TASK gives Mg on In's site near the interface of amorphous HfO2 on amorphous In3GaZn2O8 (1.1 Å into the amorphous In3GaZn2O8 from interface 2, at a site bonded to 6 O) (remark: one site in one model; a metastable level in HSE06; the glass itself may hold the carrier; involves a charge at which the stack's own anions bond to each other; not converged with the cell's size; the same calculation in HSE06 missed its lab check) a +1/0 CTL referenced to the VBM of amorphous In₃GaZn₂O₈ of 0.42 eV.
TASK gives O-site N with added H close to the a-Al₂O₃/a-In₃GaZn₂O₈ interface (0.1 Å into the a-In₃GaZn₂O₈ from interface 1) (remark: one site in one model; a metastable level in HSE06; the glass itself may hold the carrier; the passivant doesn't stay bonded at the defect; includes a wider rearrangement of the stack; the same calculation in HSE06 missed its lab check) a +3/+2 CTL referenced to the VBM of amorphous In₃GaZn₂O₈ of 0.07 eV.